Simulation summary

FeNb3Ta2 (Cmmm, orthorhombic); DFT (r2SCAN) (remark: metallic, and in good metals electrons carry most of the heat); ratio of bulk modulus to shear modulus 3.59; longitudinal acoustic velocity 4.59 km/s; transverse acoustic velocity 2.07 km/s; average elastic wave velocity v_m 2.33 km/s; Debye temperature (Θ_D) 271 K; minimum lattice contribution to the thermal conductivity 0.74 W/mK
CeK2I4Br2 (C2/m, monoclinic); r2SCAN+rVV10; per-atom electron population of the occupied K(3p) states 6.0; mean energy of the filled potassium 3p states measured from the valence band edge -13.04 eV; per-atom electron population of the occupied Ce(5d) states 2.1; per-atom electron population of the occupied Ce(4f) states 1.0; mean energy of the filled cerium 4f states measured from the valence band edge -0.82 eV; per-atom electron population of the occupied I(5p) states 5.3
ZnAgY4 (P4/mmm, tetragonal); DFT (r2SCAN); magnetic polarization J 0.16 T; spin polarization at E_F 14 %
RuMgYb2O6 (R-3, rhombohedral); DFT (r2SCAN); net magnetic moment μ 0.00 μB/atom
VMg2Lu3S8 (R-3m, rhombohedral); hybrid DFT (HSE06); calculated band-gap energy 2.14 eV
Pt3Ni3Mo (P6_3/m, hexagonal); DFT (r2SCAN); volume 13.3 Å^3/atom
Fe2BaI8 (C2/m, monoclinic); r2SCAN+U+rVV10 shifted to the HSE06 gap; refractive index along the b axis at 589 nm 2.37; refractive index at 589 nm approximately along c* 2.47; refractive index at 589 nm in a direction 5° from the a axis 2.59
Pd5Mn2Sc (I4/mmm, tetragonal); DFT (r2SCAN); net magnetic moment μ 0.00 μB/atom